Within DFT (PBEsol), InAl$_{2}$As$_{2}$Bi [Pm, monoclinic] is found to have a volume of 27.1 A^3/atom.
Within PET-OMat-S (machine-learned potential), BaZn$_{3}$Al [I4mm, tetragonal] is found to have a volume of 23.1 A^3/atom.